Computed values

Within harmonic transition-state theory on optB88-vdW//rev-vdW-DF2, the surface reaction CpAl(CH3CH(CH2)CH3)2(ads) → Al(CH3CH(CH2)CH3)2(ads) + Cp(ads) on Al/Co-terminated CoAl(110) (remark: the same calculation in rev-vdW-DF2 missed its lab check on barriers; the barrier may be too low, as DFT didn't follow the whole path) is found to have a log₁₀ of the forward rate constant k_f (s⁻¹) at 200 °C of 7.8, a log₁₀ of the forward rate constant k_f (s⁻¹) at 300 °C of 8.9, a log₁₀ of the forward rate constant k_f (s⁻¹) at 400 °C of 9.6, a lg(k_rev/s⁻¹) at 300 °C, site-normalised, unit coverages of 6.6 and a log₁₀ of the surface reaction probability per collision from the gas phase at 300 °C of 0.0. Within rev-vdW-DF2, Al(CH3CH(CH2)CH3)2(acac) adsorbed on Al-terminated θ-CuAl2(001) (acac: acetylacetonate) is found to have a shortest interfacial O–Al bond, adsorbate O to surface Al of 1.89 Å, a shortest interfacial C–Al bond, adsorbate C to surface Al of 2.15 Å, a length of the longest Al-C bond within the adsorbed species of 2.00 Å, a longest C-C bond length in the adsorbate of 1.55 Å, a length of the longest Al-O bond within the adsorbed species of 1.92 Å and a length of the longest C-O bond within the adsorbed species of 1.50 Å. Within LC-ωPBE, Ge DB with Ge_2O backbonding near the SiO2/Ge(001) interface (0.6 Å into the Ge from interface 1, total charge 0, reaction: Ge• + H2 → Ge-H + H) (remark: one path at one site in one model; the released atom ends up bonded, not free; not checked against measurements) is found to have an initial-state energy relative to the isolated neutral dangling bond and gas-phase H2 of 0.12 eV, a saddle-point energy relative to the neutral dangling bond and H2 at infinite separation of 1.32 eV and an energy of the separated products relative to the separated reactants of 1.15 eV. gaseous Ru(C4H6)(CO)2 (name: (butadiene)dicarbonylruthenium) was studied in B2GP-PLYP-D3(BJ)//ωB97X-D3(BJ) (remark: not checked against measurements), where its first vertical ionization energy equals 8.35 eV, its IE_ad equals 7.42 eV, its VEA equals 0.98 eV, its adiabatic electron affinity EA_ad equals 1.32 eV and its vertical detachment energy of the anion equals 1.55 eV. Within r²SCAN+rVV10 on rescaled PBEsol geometries, the step along [010] on the (100) surface of TiN in Fm-3m (unreconstructed, one layer high, from the vicinal (601) surface with terraces 12.6 Å wide) (remark: rough, as it depends on the slab's thickness; such dipoles came out smaller than the few measured ones) is found to have a step dipole moment per repeat unit (positive when it reduces the work function) of -0.002 D. Within optB86b-vdW, a heterobilayer with GaSe-structured AlS on top of polar α-In2Se3 (2×2 on √3×√3 cells, rotated by 30°, the polar layer strained to fit, the polar layer's dipole away from GaSe-type AlS, which lies on its sixfold side) (remark: not checked against measurements) is found to have an E_b of 16.25 meV Å⁻², a d_int (distance between the layers' facing atomic planes) of 3.360 Å and a V(top vacuum) − V(bottom vacuum) of -1.009 V. Within CCSD(T)//ωB97X-D3(BJ), F⁻ formation via the gas-phase ion-pair process VF + e → F⁻ + V⁺ + e (remark: not checked against measurements) is found to have a reaction threshold energy from thermochemistry at 0 K of 9.08 eV. Within LAK, RhZn in Pm-3m, No. 221 (crystal structure from r2SCAN) is found to have an areal ballistic conductance for transport normal to the (001) plane of 1.05 ×10¹⁵ S/m², an areal ballistic conductance for transport normal to the (110) plane of 1.01 ×10¹⁵ S/m² and an areal ballistic conductance for transport normal to the (111) plane of 1.01 ×10¹⁵ S/m². Within ωB97X-D3(BJ), the transition state of the gas-phase ligand exchange RuCl2(CO)3 + Si2H6 → RuHCl(CO)3 + SiH3SiH2Cl (singlet path) is found to have an absolute frequency of the imaginary mode of 113 cm-1, a d(Ru–Si) of the additional bond between the reactants of 2.92 Å, a Mayer bond index of the additional Ru–Si bond joining the two reactants of 0.18, a d(Cl–Si) of the additional bond between the reactants of 2.64 Å, a Mayer bond index of the additional Cl–Si bond joining the two reactants of 0.33 and a Hirshfeld partial charge summed over the first reactant's atoms of 0.09 e. Within optB88-vdW//r²SCAN+rVV10, the reaction Mo(CO)6 → Mo(CO)5* + CO at a full inhibitor layer of butyltrihydroxysilane (bound by Si(nBu)(OH)3 + NH2* → SiC4H11O3* + NH3; 3.4 per nm²), less one molecule per cell, on a-Si3N4 with 4.3 NH2/nm² and 4.3 NH/nm² (slab cell with a surface area of 1.16 nm²) (remark: not checked against measurements; from a constrained structure, not a true saddle; its edge-sharing tetrahedra may be unusually reactive; one patch of a glass that a learned potential made; the reference layer relaxed to a lower form; the slab has a lower form) is found to have an apparent barrier (transition state vs. separated reactants) of 0.53 eV, an energy barrier with respect to the adsorbed state of 1.64 eV and a ΔE‡ shift of the TS level by the inhibitor (inhibited − uninhibited, best site on each) of 0.11 eV. Within LAK on r²SCAN geometries, an O atom (bonded to 2 Ga and 1 Zn at 1.84 to 1.95 Å) in amorphous GaZnO_x (Ga/Zn = 1/2) (no defects, quench #1) (remark: such values missed their lab check; a learned potential made the glass) is found to have an oxygen-17 quadrupolar coupling C_Q of 4.48 MHz. Zn(C2H5) adsorbed on Ru(0001) precovered with 11.8 O per nm² (1.02 nm² cell) was studied in rev-vdW-DF2 (remark: this method missed its lab check on clean surfaces), where its ΔE_f (vs. Zn(s), CH4(g), H2(g)) equals 0.85 eV and its change in E_ads with respect to the pristine surface (positive = less strongly bound) equals 0.23 eV.